Computed values

crystal; case; method; remark; isotropic ⁶⁹Ga hyperfine coupling [MHz]; principal ⁶⁹Ga hyperfine value (smallest in size) [MHz]; principal ⁶⁹Ga hyperfine value (middle in size) [MHz]; principal ⁶⁹Ga hyperfine value (largest in size) [MHz]
amorphous Ga-Zn oxide (Ga:Zn = 1:2); "Ga atom (neighbours O at 1.82, 1.83 and 1.84 Å; H at 1.70 Å; nearest metal Zn at 3.03 Å; 1.7 Å from the defect) at an O vacancy holding one H (charge 0; as H on metal; the missing O was bonded to 2 Ga and 1 Zn; nearest metals Zn at 1.6 Å, Ga at 1.9 Å, Ga at 2.1 Å, Zn at 3.1 Å and Zn at 3.5 Å)"; LAK on r2SCAN geometries; "not checked against measurements; a learned potential made the glass; the isotropic part lacks core polarization; this form is never the stable one in HSE06"; 107; 98.0; 99.0; 122